Computed values

| crystal | symmetry | method | remark | total magnetic moment per atom [Bohr magnetons per atom] |
|---|---|---|---|---|
| PtRb4 | #63 | r2SCAN+rVV10 | - | 0.00 |
| Al2Zn2CaGe2 | #164 | DFT (PBEsol) | - | 0.00 |
| AlInAu2Te4 | #23 | r2SCAN meta-GGA | - | 0.00 |
| Sb2O2BrF | #2 | r2SCAN+rVV10 | - | 0.00 |
| SnInNa | #186 | r2SCAN meta-GGA | - | 0.00 |
| hafnium(IV) oxide (HfO2) | #12 | PBE0 | - | 0.00 |
| CdCu2SiS4 | #7 | HSE06 hybrid DFT | - | 0.00 |
| AlLa2Br3 | #164 | r2SCAN meta-GGA | the magnetic order is undecided | 0.11 |
| Ta5Zn2Li6Sb5O30 | #1 | r2SCAN meta-GGA | - | 0.00 |
| Na2Ni3O7 | P-1 | r2SCAN+U+rVV10 | - | 0.00 |
| TaHf2Sc3B12 | #191 | r2SCAN meta-GGA | - | 0.00 |
| Ni4VO4(PO4)F2 | P21/c | r2SCAN+U | the magnetic order is undecided | 0.12 |
| Te8Se | #5 | r2SCAN meta-GGA | - | 0.00 |
| Sn4Ac8O3 | #99 | r2SCAN+rVV10 | - | 0.00 |
| Ir2V2Ge9 | #44 | r2SCAN meta-GGA | - | 0.00 |
| Ti4TaS5 | P-6m2 | DFT (PBEsol) | - | 0.00 |
| Hf3GaInN3SeCl | #147 | r2SCAN+rVV10 | - | 0.00 |
| MgNb2B6 | P6/mmm | r2SCAN meta-GGA | - | 0.00 |
| sodium magnesium hydride (NaMgH3) | #62 | r2SCAN meta-GGA | - | 0.00 |
| CuSbTeSe | Pnma | HSE06+D3 | - | 0.00 |
| neodymium diselenide (NdSe2) | #14 | r2SCAN+rVV10 | 4f moments left out | 0.00 |
| GaSeBr | #58 | HSE06+D3 | - | 0.00 |
| Zr2Hf3C2 | #156 | DFT (PBEsol) | - | 0.00 |
| HgZn3C4N8 | #121 | r2SCAN meta-GGA | - | 0.00 |
| Th6ZnS4 | #63 | r2SCAN meta-GGA | - | 0.00 |
| CdInGaGeN4 | P1 | r2SCAN meta-GGA | - | 0.00 |
| MgBe2O3 | R3m | HSE06 hybrid DFT | - | 0.00 |
| Re3ON | P-3m1 | r2SCAN meta-GGA | - | 0.00 |
| WRb2O2F4 | #2 | r2SCAN meta-GGA | - | 0.00 |
| CoAl5(BO3)6 | P21/c | r2SCAN meta-GGA | - | 0.00 |
| Sc2Zr2GeO6(BO3)2 | C2 | r2SCAN meta-GGA | - | 0.00 |
| Nb2HfTe9 | #11 | vdW-DF-cx | - | 0.00 |